Calculated properties

crystal & space group & case & method & result \\
\hline
Ga$_{3}$P$_{2}$As & P3m1 & (0001) plane strained biaxially by -0.75% & MS2 & E(ε) − E(0) 1.510 meV per atom; mean biaxial stress (tension positive) -1.481 GPa \\
4H-SnS$_{2}$ & - & strained +1.5% in shear between [1$\bar{1}$00] and [11$\bar{2}$0] & PET-OMat-S+D3(BJ) (machine-learned potential) & E(ε) − E(0) 0.762 meV per atom; shear component of the stress tensor 0.718 GPa \\
CsCl-type PdCu & - & (111) plane strained biaxially by -0.5% & MEAM (force field) & E(ε) − E(0) 0.592 meV per atom; mean biaxial stress (tension positive) -1.498 GPa \\
Cs2MgI2Cl2 & I4/mmm & -1.5% uniaxial strain along [100] & DFT-LDA & E(ε) − E(0) 0.791 meV per atom; stress along the uniaxial loading direction (positive for tension) -0.498 GPa \\
wurtzite CdSe & P63mc & -0.5% biaxial strain in the (11-20) plane & PBEsol+D3(BJ) & E(ε) − E(0) 0.321 meV per atom; mean biaxial stress (tension positive) -0.325 GPa \\
β-Ga$_{2}$Se$_{3}$ & - & (010) plane strained biaxially by +1.5% & GGA-PBEsol & E(ε) − E(0) 2.769 meV per atom; mean biaxial stress (tension positive) 1.187 GPa \\
MgCN$_{2}$ & R$\bar{3}$m & (0001) plane strained biaxially by -2% & GGA-PBEsol & E(ε) − E(0) 5.282 meV per atom; mean biaxial stress (tension positive) -3.815 GPa \\
MgCa$_{2}$F$_{6}$ & P$\bar{3}$1m & +1.5% axial strain in the [0001] direction & DFT-LDA & E(ε) − E(0) 0.263 meV per atom; stress along the uniaxial loading direction (positive for tension) 0.767 GPa \\
InGa$_{3}$PAs$_{3}$ & R3m & +3% strain along [1$\bar{1}$00], no Poisson relaxation & CHGNet 0.3.0 (machine-learned potential) & E(ε) − E(0) 3.486 meV per atom; stress along the uniaxial loading direction (positive for tension) 1.556 GPa \\
cubic BAs & - & -0.8% axial strain in the [110] direction & r2SCAN meta-GGA & E(ε) − E(0) 0.920 meV per atom; stress along the uniaxial loading direction (positive for tension) -2.628 GPa \\
Al$_{2}$NP & Pmn2$_{1}$ & (001) plane strained biaxially by -1% & PET-MAD-S 1.6 (machine-learned potential) & E(ε) − E(0) 2.746 meV per atom; mean biaxial stress (tension positive) -3.044 GPa \\
CdSnSb$_{2}$ & I$\bar{4}$2d & (100) plane strained biaxially by +1.2% & r2SCAN+rVV10 & E(ε) − E(0) 1.642 meV per atom; mean biaxial stress (tension positive) 0.632 GPa \\
GaAl$_{2}$P$_{2}$As & I$\bar{4}$m2 & +4.5% strain along [110], no Poisson relaxation & rSCAN & E(ε) − E(0) 17.13 meV per atom; stress along the uniaxial loading direction (positive for tension) 5.728 GPa \\
InGa$_{2}$AlSb$_{4}$ & P$\bar{4}$2m & (001) plane strained biaxially by +1% & SevenNet-l3i5 (machine-learned potential) & E(ε) − E(0) 0.934 meV per atom; mean biaxial stress (tension positive) 0.478 GPa \\
Si$_{2}$CN$_{4}$ & Aea2 & (001) plane strained biaxially by +0.5% & SevenNet-0+D3(BJ) (machine-learned potential) & E(ε) − E(0) 0.753 meV per atom; mean biaxial stress (tension positive) 1.827 GPa \\
WTe$_{2}$ & R3m & biaxially strained by +3% in the (0001) plane, cell otherwise fixed & r2SCAN+rVV10 & E(ε) − E(0) 22.52 meV per atom; mean biaxial stress (tension positive) 4.419 GPa \\
Al6PAs2Sb3 & P3m1 & -1.5% biaxial strain in the (0001) plane & r2SCAN meta-GGA & E(ε) − E(0) 5.463 meV per atom; mean biaxial stress (tension positive) -2.321 GPa \\
B$_{3}$N$_{2}$P & I$\bar{4}$m2 & -2.4% axial strain in the [110] direction & r2SCAN meta-GGA & E(ε) − E(0) 7.446 meV per atom; stress along the uniaxial loading direction (positive for tension) -12.51 GPa \\
NaLiIn2Te4 & I-4 & +3% shear strain between [001] and [100] & r2SCAN meta-GGA & E(ε) − E(0) 1.308 meV per atom; shear component of the stress tensor 0.387 GPa \\
Pb4SSe2Te & P2/m & -1.6% biaxial strain in the (001) plane & optB88-vdW & E(ε) − E(0) 3.459 meV per atom; mean biaxial stress (tension positive) -1.141 GPa \\
InGa$_{7}$Se$_{6}$S$_{2}$ & P3m1 & +2% strain along [11$\bar{2}$0], no Poisson relaxation & r2SCAN+D3(BJ) & E(ε) − E(0) 2.976 meV per atom; stress along the uniaxial loading direction (positive for tension) 1.911 GPa \\
scheelite-type LuVO4 & I41/a & -2.4% biaxial strain in the (110) plane & GGA-PBEsol & E(ε) − E(0) 8.623 meV per atom; mean biaxial stress (tension positive) -4.912 GPa \\
In$_{4}$AlGaP$_{2}$As$_{4}$ & Cm & (001) plane strained biaxially by +0.75% & GGA-PBEsol & E(ε) − E(0) 1.187 meV per atom; mean biaxial stress (tension positive) 0.987 GPa \\
AlB$_{3}$N$_{4}$ & Pm & -1.5% strain along [001], no Poisson relaxation & rev-vdW-DF2 & E(ε) − E(0) 2.029 meV per atom; stress along the uniaxial loading direction (positive for tension) -5.628 GPa \\